Relaxed structures from a DFT study of interstitial O near the interface of SiO2 on Si0.75Ge0.25(001) strained to Si

They can include metastable forms and reference structures, such as a clean host or a free molecule. Learned potentials proposed many of the starting structures, and made any amorphous part.

A periodic cell (Ge20H6O70Si113), relaxed in r2SCAN:
209
Lattice="10.8886 0 0 0 10.8886 0 0.5327 0.1803 30.2467" pbc="T T T"
O 2.951 8.177 0.041
O 8.371 2.788 0.246
Si 1.955 6.904 0.29
Si 4.495 4.044 0.577
Si 3.995 9.329 0.612
Si 1.297 1.294 0.692
Si 7.307 1.617 0.74
Si 7.433 7.403 0.766
Si 9.053 9.179 0.776
Si 9.469 3.867 0.869
O 0.666 7.319 1.141
Si 2.942 5.36 1.775
Si 2.824 0.033 1.949
Si 5.713 2.741 2.041
Si 8.305 5.574 2.013
Si 5.59 8.229 1.971
Si 8.265 0.027 2.123
Si 10.762 8.333 2.142
Si 0.065 2.635 2.16
Si 4.204 6.788 3.245
Si 4.201 1.413 3.309
Si 1.514 4.122 3.267
Si 6.977 4.172 3.397
Si 1.449 9.595 3.36
Si 6.83 9.599 3.436
Si 9.623 1.325 3.522
Si 9.575 6.865 3.512
Si 2.848 8.18 4.641
Si 2.863 2.797 4.685
Ge 0.136 5.445 4.744
Ge 5.514 5.466 4.75
Ge 5.476 0.057 4.806
Si 8.303 2.79 4.78
Si 8.209 8.244 4.808
Ge 0.11 10.863 4.861
Ge 1.521 6.856 6.134
Si 4.127 9.514 6.139
Ge 1.512 1.438 6.153
Ge 6.921 1.439 6.177
Si 4.172 4.097 6.156
Si 9.66 4.089 6.174
Ge 6.883 6.858 6.196
Si 9.595 9.52 6.22
Si 2.852 5.466 7.544
Si 8.293 5.454 7.524
Si 10.992 8.178 7.538
Si 2.827 10.898 7.529
Si 5.536 2.782 7.551
Si 11.001 2.755 7.564
Si 5.495 8.218 7.559
Si 8.275 10.922 7.565
Si 4.175 1.399 8.871
Si 9.624 1.4 8.929
Si 1.499 4.092 8.901
Si 6.938 4.106 8.903
Si 4.171 6.848 8.932
Si 9.639 6.814 8.887
Si 1.463 9.54 8.894
Si 6.896 9.557 8.902
Si 8.279 8.183 10.224
Si 2.87 2.756 10.272
Si 8.285 2.771 10.303
Ge 10.989 5.425 10.278
Ge 5.559 5.458 10.297
Si 2.825 8.222 10.291
Ge 5.509 10.931 10.278
Ge 10.979 10.881 10.303
Ge 1.523 1.388 11.685
Ge 6.878 1.434 11.709
Si 4.207 4.082 11.698
Si 9.645 4.083 11.713
Ge 1.495 6.809 11.685
Ge 6.966 6.848 11.702
Si 9.581 9.49 11.651
Si 4.152 9.584 11.69
Si 10.919 8.118 13.015
Si 5.546 8.252 13.002
Si 8.21 10.84 12.992
Si 11.028 2.734 13.054
Si 2.899 5.447 13.072
Si 8.323 5.448 13.104
Si 2.846 10.92 13.141
Si 5.524 2.796 13.169
Si 9.596 1.301 14.255
Si 1.409 9.442 14.317
Si 1.547 4.069 14.415
Si 4.261 6.898 14.375
Si 6.87 9.54 14.435
Si 6.967 4.146 14.508
Si 9.637 6.813 14.508
Si 4.174 1.431 14.569
Si 10.889 10.764 15.588
Si 8.365 2.662 15.708
Si 2.797 8.17 15.7
Ge 11.081 5.422 15.824
Ge 5.763 5.751 15.845
Si 8.268 8.235 15.809
Ge 5.567 10.925 15.913
Si 3.018 2.985 15.952
O 1.073 0.907 16.281
Si 10.071 3.625 16.988
Si 4.202 4.614 17.087
Si 1.81 6.586 17.122
Si 3.949 9.614 17.103
Si 9.416 9.77 17.105
Si 7.29 1.169 17.155
Si 0.805 2.01 17.439
O 2.311 2.632 17.452
Ge 6.94 7.185 17.497
O 3.022 5.618 17.654
O 8.363 10.917 17.657
H 3.02 10.534 17.817
O 5.011 3.991 18.356
H 9.652 3.988 18.353
O 1.105 7.235 18.436
O 9.99 8.983 18.429
O 6.791 2.016 18.458
Si 5.343 8.562 18.609
O 11.194 1.19 18.744
Si 6.317 3.42 19.109
O 7.549 4.482 19.134
O 9.595 6.431 19.189
Si 10.635 7.688 19.173
Si 8.015 6.034 19.374
O 5.943 9.857 19.445
O 4.778 7.527 19.763
Si 10.93 1.243 20.335
O 5.852 3.134 20.614
O 9.344 1.187 20.714
O 11.056 8.149 20.665
O 0.684 2.625 20.837
Si 5.653 10.415 20.944
O 4.664 0.799 20.998
O 7.752 6.32 20.965
O 0.72 10.794 20.966
O 3.267 2.978 21.231
Si 4.585 7.673 21.371
Si 4.724 2.351 21.459
O 1.604 4.985 21.602
Si 10.961 9.455 21.617
O 7.056 10.893 21.558
O 3.059 7.277 21.721
Si 8.609 0.26 21.835
Si 1.783 3.363 21.756
O 4.95 9.205 21.774
O 9.38 9.726 21.875
O 5.538 6.676 22.206
Si 7.033 6.103 22.406
Si 2.344 6.079 22.538
O 7.005 4.544 22.871
O 5.221 2.518 22.993
O 0.832 9.181 23.008
O 8.736 0.977 23.269
O 1.491 2.836 23.252
O 3.478 5.242 23.335
O 1.354 6.695 23.648
O 7.739 6.959 23.587
Si 6.217 3.489 23.83
H 1.94 3.241 24
Si 0.701 8.074 24.177
O 10.047 7.779 24.463
Si 8.084 1.182 24.724
O 7.207 2.544 24.69
O 5.345 4.352 24.884
Si 3.919 5.096 24.873
Si 8.629 7.209 24.914
O 7.19 10.765 25.13
O 2.745 4.165 25.512
O 1.404 8.602 25.514
O 4.039 6.541 25.573
O 8.807 5.791 25.695
O 9.309 1.374 25.757
O 7.995 8.332 25.903
O 5.48 8.791 25.943
Si 6.922 9.522 26.147
H 2.838 10.597 26.119
O 0.84 2.467 26.258
Si 4.581 7.628 26.649
Si 2.176 9.415 26.681
Si 10.221 2.163 26.82
Si 2.08 3.377 26.759
O 9.504 3.59 27.147
Si 9.082 5.163 27.164
O 3.304 8.395 27.288
O 3.244 2.499 27.449
O 5.377 4.123 27.598
O 5.469 6.793 27.735
O 6.999 10.143 27.65
O 1.548 4.434 27.823
O 10.315 6.007 27.834
O 1.113 9.902 27.809
O 5.506 1.435 27.919
O 7.708 5.329 28.006
O 10.395 1.165 28.092
Si 4.658 2.782 28.178
Si 6.12 5.406 28.282
Si 6.268 0.24 28.708
Si 0.695 5.465 28.702
Si 11.049 10.745 28.81
O 1.798 6.57 29.142
O 9.925 9.756 29.441
H 7.672 7.333 29.583
O 5.208 10.256 29.567
O 7.343 0.973 29.663
O 4.46 3.09 29.761
H 2.355 2.416 29.943
O 5.869 5.3 29.889
O 10.951 4.674 29.95
O 0.987 0.339 30.108

A periodic cell (Ge20H6O70Si113, charge +1, net moment 1 μB), relaxed in r2SCAN:
209
Lattice="10.8886 0 0 0 10.8886 0 0.5327 0.1803 30.2467" pbc="T T T"
O 2.879 8.058 0.039
O 8.253 2.689 0.245
Si 4.14 9.066 0.327
Si 4.394 4.067 0.608
Si 1.672 7.057 0.551
Si 1.169 1.452 0.735
Si 7.494 7.359 0.735
Si 9.177 9.11 0.728
Si 7.204 1.521 0.763
Si 9.354 3.782 0.821
O 3.62 10.451 0.961
Si 2.798 5.378 1.835
Si 5.609 8.124 1.903
Si 0.136 8.218 1.946
Si 8.308 5.532 1.974
Si 2.688 0.307 2.079
Si 5.662 2.765 2.073
Si 8.285 10.834 2.099
Si 10.811 2.673 2.229
Si 4.184 6.761 3.233
Si 1.456 4.093 3.326
Si 1.456 9.602 3.335
Si 4.177 1.514 3.42
Si 6.976 4.164 3.396
Si 9.702 6.835 3.354
Si 6.807 9.551 3.369
Si 9.552 1.282 3.546
Si 2.867 8.198 4.634
Si 8.271 8.208 4.695
Ge 5.481 0.038 4.782
Si 2.825 2.835 4.783
Si 8.268 2.773 4.809
Ge 0.117 5.448 4.772
Ge 5.507 5.463 4.751
Ge 0.098 10.838 4.855
Ge 1.525 6.869 6.121
Ge 6.929 6.855 6.136
Si 4.141 9.515 6.135
Ge 1.486 1.413 6.168
Ge 6.892 1.418 6.187
Si 4.166 4.133 6.193
Si 9.643 4.08 6.18
Si 9.577 9.495 6.189
Si 8.283 5.448 7.531
Si 5.529 8.212 7.534
Si 10.985 8.176 7.538
Si 2.827 10.886 7.541
Si 10.989 2.747 7.579
Si 5.517 2.775 7.571
Si 2.846 5.496 7.574
Si 8.269 10.905 7.563
Si 4.16 1.395 8.882
Si 9.616 1.388 8.928
Si 1.497 4.092 8.902
Si 6.93 4.099 8.906
Si 9.636 6.807 8.884
Si 4.192 6.863 8.928
Si 1.459 9.532 8.894
Si 6.898 9.549 8.902
Si 8.28 8.176 10.236
Si 2.862 2.756 10.292
Si 8.279 2.763 10.312
Ge 10.986 5.422 10.29
Ge 5.558 5.457 10.309
Si 2.833 8.225 10.3
Ge 5.506 10.926 10.287
Ge 10.979 10.878 10.313
Ge 1.517 1.385 11.694
Ge 6.875 1.43 11.714
Si 4.207 4.081 11.706
Si 9.642 4.077 11.717
Ge 1.502 6.804 11.685
Ge 6.966 6.843 11.711
Si 9.583 9.484 11.657
Si 4.151 9.585 11.701
Si 10.924 8.113 13.026
Si 5.545 8.248 13.018
Si 8.209 10.836 13.002
Si 11.023 2.73 13.072
Si 2.899 5.444 13.087
Si 8.324 5.442 13.12
Si 5.528 2.796 13.182
Si 2.845 10.921 13.158
Si 9.591 1.297 14.267
Si 1.411 9.437 14.327
Si 1.545 4.067 14.424
Si 4.26 6.893 14.387
Si 6.873 9.537 14.445
Si 6.97 4.143 14.525
Si 9.642 6.805 14.519
Si 4.179 1.43 14.572
Si 10.892 10.762 15.602
Si 8.37 2.659 15.73
Si 2.797 8.167 15.714
Ge 11.083 5.413 15.847
Si 8.274 8.233 15.821
Ge 5.767 5.755 15.861
Ge 5.571 10.925 15.921
Si 3.029 2.989 15.954
O 1.078 0.917 16.269
Si 10.08 3.611 17.015
Si 4.207 4.615 17.102
Si 1.811 6.586 17.142
Si 3.949 9.619 17.106
Si 9.422 9.767 17.123
Si 7.29 1.165 17.174
O 2.33 2.63 17.45
Si 0.828 2.001 17.452
Ge 6.945 7.187 17.509
O 3.024 5.616 17.662
O 8.364 10.911 17.663
H 3.018 10.542 17.811
O 5.01 3.982 18.363
H 9.658 3.973 18.379
O 9.991 8.976 18.44
O 6.785 2.008 18.47
O 1.108 7.238 18.452
Si 5.34 8.568 18.614
O 0.37 1.167 18.756
Si 6.312 3.411 19.127
O 7.544 4.474 19.134
O 9.597 6.417 19.174
Si 10.632 7.679 19.19
Si 8.019 6.021 19.377
O 5.935 9.86 19.45
O 4.759 7.526 19.746
Si 10.953 1.208 20.343
O 9.353 1.133 20.644
O 5.844 3.125 20.628
O 11.032 8.13 20.686
O 0.678 2.589 20.883
O 4.671 0.788 21.032
O 7.763 6.318 20.961
Si 5.655 10.402 20.961
O 0.733 10.761 20.987
O 3.261 2.954 21.252
Si 4.573 7.654 21.359
Si 4.723 2.342 21.488
O 1.594 4.954 21.639
Si 10.959 9.432 21.648
O 7.067 10.871 21.56
O 3.052 7.243 21.71
Si 8.62 0.262 21.812
Si 1.781 3.333 21.795
O 4.95 9.181 21.772
O 9.387 9.729 21.921
O 5.528 6.642 22.167
Si 7.024 6.091 22.393
Si 2.364 6.046 22.553
O 7.012 4.535 22.86
O 5.223 2.525 23.018
O 0.831 9.137 23.032
O 8.771 1.076 23.191
O 1.508 2.807 23.296
O 3.508 5.2 23.329
O 7.697 6.962 23.578
O 1.426 6.673 23.699
Si 6.231 3.496 23.842
H 1.963 3.216 24.038
Si 0.697 8.023 24.194
O 10.054 7.641 24.414
Si 8.134 1.214 24.661
O 7.229 2.556 24.695
O 5.381 4.372 24.908
Si 3.963 5.135 24.871
Si 8.608 7.18 24.894
O 7.257 10.758 24.978
O 4.116 6.622 25.477
O 2.797 4.255 25.588
O 1.311 8.584 25.564
O 9.369 1.405 25.691
O 8.698 5.776 25.715
O 8.043 8.359 25.855
O 5.534 8.849 26.007
H 2.829 10.563 26.02
Si 6.996 9.573 26.065
O 0.79 2.701 26.338
Si 4.604 7.66 26.626
Si 2.169 9.416 26.653
Si 10.19 2.221 26.81
Si 2.065 3.556 26.845
O 9.366 3.576 27.168
Si 8.969 5.151 27.181
O 3.293 8.386 27.249
O 7.178 10.333 27.492
O 3.126 2.573 27.565
O 5.347 4.034 27.663
O 5.402 6.748 27.719
O 1.18 9.968 27.82
O 1.638 4.723 27.873
O 10.191 5.998 27.864
O 5.318 1.31 28.016
O 10.393 1.192 28.054
O 7.622 5.316 28.057
Si 4.576 2.726 28.257
Si 6.032 5.371 28.301
Si 6.249 11.01 28.625
Si 0.55 5.497 28.772
Si 11.085 10.807 28.787
O 5.387 9.753 29.202
O 9.976 9.793 29.421
O 1.329 6.708 29.513
H 7.723 7.288 29.555
O 7.161 0.846 29.748
O 4.417 3.052 29.843
O 10.831 4.455 29.842
O 5.748 5.323 29.912
O 1.007 0.45 30.084
H 2.231 2.64 30.056

A periodic cell (Ge20H6O70Si113), relaxed in r2SCAN:
209
Lattice="10.8886 0 0 0 10.8886 0 0.5327 0.1803 30.2467" pbc="T T T"
O 2.875 8.158 0.163
O 8.336 2.72 0.264
Si 1.066 1.564 0.393
Si 4.364 4.112 0.618
Si 1.685 7.094 0.59
Si 9.151 9.086 0.736
Si 4.045 9.219 0.668
Si 7.265 1.564 0.764
Si 7.49 7.345 0.775
O 2.497 1.013 0.909
Si 9.411 3.823 0.866
Si 2.829 5.42 1.863
Si 5.667 2.75 2.029
Si 8.317 5.526 2.018
Si 5.651 8.133 1.988
Si 0.12 8.204 1.952
Si 3.04 10.837 2.043
Si 8.307 10.837 2.086
Si 0.039 2.652 2.165
Si 1.535 4.055 3.319
Si 4.224 6.756 3.288
Si 1.491 9.57 3.324
Si 4.317 1.368 3.407
Si 6.983 4.129 3.397
Si 9.742 6.803 3.385
Si 6.898 9.532 3.427
Si 9.638 1.268 3.495
Si 2.909 2.735 4.715
Si 2.897 8.185 4.651
Si 8.341 8.176 4.726
Si 8.333 2.745 4.766
Ge 0.181 5.4 4.765
Ge 5.545 5.426 4.769
Ge 0.146 10.822 4.835
Ge 5.594 10.885 4.855
Ge 1.569 6.834 6.131
Ge 6.971 6.828 6.148
Ge 1.543 1.385 6.155
Ge 6.995 1.408 6.213
Si 4.207 4.06 6.174
Si 9.684 4.051 6.171
Si 4.184 9.49 6.155
Si 9.644 9.477 6.201
Si 2.893 5.442 7.55
Si 8.329 5.419 7.523
Si 0.146 8.149 7.537
Si 5.57 8.179 7.537
Si 2.869 10.866 7.539
Si 0.148 2.719 7.557
Si 5.577 2.746 7.562
Si 8.339 10.878 7.574
Si 4.208 1.372 8.88
Si 9.675 1.366 8.936
Si 1.531 4.066 8.896
Si 6.974 4.078 8.909
Si 4.231 6.82 8.922
Si 9.675 6.785 8.882
Si 1.505 9.507 8.897
Si 6.94 9.528 8.901
Si 8.317 8.154 10.225
Si 2.901 2.734 10.274
Si 8.323 2.74 10.302
Ge 5.598 5.431 10.302
Ge 11.022 5.397 10.277
Si 2.874 8.192 10.284
Ge 5.545 10.901 10.278
Ge 11.027 10.853 10.311
Si 9.614 9.468 11.65
Ge 1.557 1.369 11.693
Ge 6.909 1.411 11.709
Si 4.236 4.062 11.7
Si 9.674 4.061 11.714
Ge 1.531 6.786 11.679
Ge 6.997 6.828 11.707
Si 4.184 9.562 11.692
Si 10.951 8.098 13.012
Si 5.573 8.231 13.007
Si 8.24 10.817 12.992
Si 11.056 2.715 13.058
Si 2.927 5.426 13.074
Si 8.352 5.427 13.107
Si 2.878 10.901 13.146
Si 5.553 2.777 13.167
Si 9.618 1.286 14.257
Si 1.429 9.428 14.318
Si 1.568 4.056 14.417
Si 4.279 6.883 14.378
Si 6.894 9.525 14.436
Si 6.989 4.132 14.511
Si 9.662 6.799 14.508
Si 4.2 1.419 14.569
Si 10.909 10.749 15.591
Si 8.385 2.648 15.71
Si 2.808 8.153 15.703
Ge 11.103 5.411 15.827
Ge 5.78 5.739 15.848
Si 8.285 8.218 15.813
Ge 5.593 10.916 15.911
Si 3.037 2.972 15.952
O 1.087 0.892 16.292
Si 10.087 3.617 16.988
Si 4.216 4.604 17.087
Si 1.82 6.575 17.138
Si 3.959 9.612 17.086
Si 9.431 9.757 17.104
Si 7.309 1.16 17.163
Si 0.821 2.004 17.442
O 2.329 2.621 17.453
Ge 6.947 7.179 17.505
O 3.037 5.607 17.66
O 8.381 10.905 17.66
H 3.032 10.537 17.796
O 5.028 3.979 18.351
H 9.66 3.984 18.35
O 10.004 8.97 18.426
O 6.811 2.01 18.465
O 1.109 7.213 18.457
Si 5.338 8.567 18.6
O 11.206 1.198 18.753
Si 6.329 3.412 19.115
O 7.559 4.477 19.152
O 9.592 6.427 19.215
Si 10.637 7.68 19.187
Si 8.01 6.033 19.391
O 5.923 9.87 19.435
O 4.753 7.542 19.751
Si 10.909 1.255 20.338
O 5.845 3.133 20.616
O 9.316 1.198 20.689
O 11.04 8.159 20.679
O 0.651 2.637 20.859
Si 5.615 10.438 20.926
O 4.624 0.821 20.98
O 7.725 6.331 20.976
O 0.689 10.807 20.98
O 3.238 3.011 21.2
Si 4.689 2.373 21.445
Si 4.542 7.7 21.355
O 7.016 10.918 21.542
O 1.565 5.004 21.6
Si 10.919 9.469 21.622
O 3.014 7.304 21.698
Si 8.57 0.282 21.813
Si 1.76 3.384 21.756
O 4.902 9.233 21.755
O 9.335 9.744 21.86
O 5.498 6.714 22.197
Si 6.986 6.133 22.412
Si 2.302 6.109 22.524
O 6.933 4.579 22.884
O 5.156 2.547 22.987
O 0.764 9.204 23.028
O 8.69 1.015 23.239
O 1.501 2.856 23.258
O 3.448 5.286 23.32
O 1.312 6.722 23.637
O 7.684 6.99 23.596
Si 6.143 3.518 23.833
H 1.924 3.286 24.009
Si 0.644 8.085 24.185
O 9.997 7.77 24.484
Si 8.047 1.232 24.697
O 7.143 2.574 24.676
O 5.266 4.364 24.901
Si 3.866 5.156 24.866
Si 8.562 7.24 24.932
O 7.169 10.809 25.12
O 2.653 4.286 25.514
O 4.019 6.607 25.547
O 1.346 8.613 25.524
O 9.292 1.484 25.692
O 8.704 5.83 25.733
O 7.939 8.384 25.904
O 5.423 8.843 25.966
Si 6.867 9.578 26.143
H 2.805 10.604 26.086
O 0.734 2.689 26.383
Si 4.526 7.672 26.661
Si 2.126 9.444 26.671
Si 10.117 2.252 26.837
Si 2.008 3.582 26.82
O 9.341 3.634 27.206
Si 8.971 5.218 27.21
O 3.233 8.415 27.302
O 3.15 2.635 27.449
O 6.924 10.227 27.632
O 5.352 4.128 27.653
O 5.377 6.82 27.759
O 1.07 9.974 27.784
O 1.615 4.75 27.856
O 10.207 6.06 27.873
O 10.258 1.166 28.037
O 5.324 1.443 28.065
O 7.619 5.411 28.068
Si 4.54 2.843 28.24
Si 6.032 5.446 28.333
Si 6.167 0.234 28.748
Si 0.574 5.566 28.782
Si 10.944 10.77 28.76
O 9.881 9.715 29.389
H 1.774 2.671 29.519
O 1.411 6.757 29.489
H 7.704 7.291 29.596
O 5.186 10.143 29.585
O 7.263 0.946 29.691
O 4.244 3.232 29.787
O 10.843 4.567 29.877
O 5.774 5.351 29.94
O 0.817 0.431 30.077

A periodic cell (Ge20H6O70Si113), relaxed in r2SCAN:
209
Lattice="10.8886 0 0 0 10.8886 0 0.5327 0.1803 30.2467" pbc="T T T"
O 2.873 8.06 0.04
O 8.244 2.695 0.241
Si 4.132 9.068 0.339
Si 4.388 4.071 0.627
Si 1.667 7.058 0.567
Si 1.167 1.46 0.748
Si 7.488 7.37 0.747
Si 9.174 9.115 0.743
Si 7.198 1.526 0.776
Si 9.343 3.785 0.83
O 3.609 10.458 0.961
Si 2.79 5.379 1.839
Si 5.601 8.131 1.915
Si 0.133 8.221 1.949
Si 8.303 5.538 1.978
Si 2.684 0.313 2.089
Si 5.66 2.769 2.078
Si 8.277 10.84 2.101
Si 10.799 2.675 2.235
Si 4.178 6.762 3.245
Si 1.449 4.094 3.335
Si 1.454 9.606 3.345
Si 4.176 1.515 3.429
Si 6.975 4.168 3.407
Si 9.698 6.839 3.363
Si 6.803 9.556 3.381
Si 9.547 1.28 3.558
Si 2.862 8.2 4.634
Si 8.267 8.211 4.695
Ge 5.477 0.039 4.787
Si 2.822 2.837 4.783
Si 8.266 2.774 4.809
Ge 0.112 5.45 4.774
Ge 5.504 5.461 4.753
Ge 0.094 10.842 4.858
Ge 1.522 6.871 6.127
Ge 6.927 6.857 6.14
Si 4.136 9.514 6.142
Ge 1.486 1.414 6.176
Ge 6.891 1.422 6.194
Si 4.162 4.131 6.201
Si 9.639 4.079 6.187
Si 9.575 9.494 6.196
Si 8.279 5.448 7.526
Si 5.528 8.212 7.529
Si 10.98 8.175 7.533
Si 2.823 10.887 7.538
Si 10.987 2.748 7.575
Si 5.513 2.774 7.567
Si 2.843 5.497 7.568
Si 8.267 10.907 7.557
Si 4.157 1.394 8.885
Si 9.613 1.389 8.929
Si 1.493 4.093 8.903
Si 6.926 4.1 8.907
Si 9.632 6.806 8.885
Si 4.19 6.864 8.928
Si 1.454 9.533 8.895
Si 6.896 9.551 8.902
Si 8.277 8.178 10.225
Si 2.858 2.757 10.28
Si 8.277 2.765 10.302
Ge 10.981 5.42 10.281
Ge 5.553 5.457 10.299
Si 2.83 8.227 10.288
Ge 5.503 10.925 10.278
Ge 10.975 10.878 10.305
Ge 1.512 1.388 11.69
Ge 6.872 1.43 11.709
Si 4.201 4.083 11.702
Si 9.637 4.078 11.714
Ge 1.497 6.808 11.677
Ge 6.961 6.845 11.704
Si 9.578 9.486 11.653
Si 4.146 9.587 11.696
Si 10.92 8.114 13.013
Si 5.54 8.25 13.004
Si 8.206 10.838 12.992
Si 11.019 2.733 13.059
Si 2.893 5.448 13.073
Si 8.318 5.445 13.106
Si 2.84 10.922 13.145
Si 5.522 2.796 13.168
Si 9.587 1.3 14.26
Si 1.402 9.442 14.319
Si 1.538 4.072 14.414
Si 4.253 6.898 14.377
Si 6.865 9.54 14.434
Si 6.963 4.146 14.513
Si 9.635 6.81 14.508
Si 4.171 1.433 14.565
Si 10.885 10.764 15.591
Si 8.36 2.663 15.715
Si 2.789 8.171 15.702
Ge 11.074 5.418 15.832
Ge 5.758 5.755 15.847
Si 8.265 8.236 15.807
Si 3.02 2.993 15.941
Ge 5.563 10.928 15.91
O 1.073 0.908 16.279
Si 10.07 3.616 16.999
Si 4.196 4.619 17.087
Si 1.802 6.589 17.127
Si 3.942 9.621 17.098
Si 9.41 9.771 17.107
Si 7.282 1.169 17.159
Si 0.818 2.009 17.441
O 2.32 2.637 17.442
Ge 6.934 7.191 17.495
O 3.015 5.621 17.656
O 8.355 10.917 17.658
H 3.015 10.542 17.813
O 4.998 3.989 18.357
H 9.649 3.975 18.365
O 1.1 7.24 18.443
O 9.98 8.982 18.431
O 6.777 2.013 18.461
Si 5.332 8.57 18.604
O 0.362 1.189 18.759
Si 6.302 3.416 19.113
O 7.534 4.48 19.134
O 9.588 6.423 19.173
Si 10.623 7.685 19.174
Si 8.007 6.03 19.365
O 5.929 9.86 19.449
O 4.754 7.532 19.747
Si 10.941 1.22 20.34
O 9.341 1.144 20.647
O 5.834 3.128 20.617
O 11.026 8.136 20.674
O 0.664 2.596 20.899
O 4.66 0.791 21.029
O 7.753 6.325 20.954
Si 5.646 10.407 20.954
O 0.719 10.77 20.983
O 3.251 2.958 21.251
Si 4.569 7.661 21.357
Si 4.716 2.348 21.478
O 1.59 4.961 21.64
Si 10.946 9.436 21.634
O 7.055 10.882 21.56
O 3.048 7.251 21.714
Si 8.609 0.267 21.808
Si 1.775 3.34 21.799
O 4.944 9.189 21.774
O 9.373 9.73 21.906
O 5.523 6.652 22.172
Si 7.021 6.099 22.388
Si 2.357 6.054 22.554
O 7.006 4.543 22.856
O 5.216 2.533 23.01
O 0.815 9.144 23.022
O 8.765 1.069 23.194
O 1.509 2.82 23.304
O 3.498 5.209 23.335
O 7.7 6.965 23.575
O 1.409 6.681 23.693
Si 6.223 3.503 23.835
H 1.965 3.231 24.045
Si 0.689 8.036 24.19
O 10.047 7.659 24.427
Si 8.125 1.216 24.663
O 7.221 2.56 24.686
O 5.374 4.377 24.903
Si 3.954 5.137 24.877
Si 8.601 7.188 24.898
O 7.243 10.764 24.983
O 4.105 6.624 25.484
O 1.321 8.601 25.549
O 2.792 4.251 25.59
O 9.359 1.412 25.692
O 8.694 5.786 25.719
O 8.027 8.366 25.854
O 5.521 8.852 26.011
H 2.833 10.571 26.036
Si 6.981 9.58 26.073
O 0.782 2.703 26.34
Si 4.594 7.662 26.635
Si 2.163 9.425 26.658
Si 10.182 2.225 26.814
Si 2.055 3.56 26.853
O 9.359 3.583 27.163
Si 8.962 5.159 27.188
O 3.281 8.388 27.253
O 7.163 10.341 27.496
O 3.115 2.58 27.575
O 5.336 4.037 27.665
O 5.394 6.749 27.722
O 1.159 9.972 27.81
O 1.623 4.735 27.866
O 10.183 6.004 27.87
O 5.304 1.312 28.021
O 10.381 1.194 28.053
O 7.61 5.318 28.054
Si 4.567 2.73 28.27
Si 6.022 5.372 28.312
Si 6.237 11.016 28.639
Si 0.541 5.502 28.784
Si 11.078 10.814 28.796
O 5.379 9.754 29.208
O 9.972 9.804 29.431
O 1.323 6.71 29.52
H 7.717 7.3 29.565
O 7.152 0.856 29.751
O 10.82 4.451 29.84
O 4.413 3.058 29.851
O 5.741 5.324 29.917
O 1.021 0.464 30.07
H 2.228 2.655 30.074
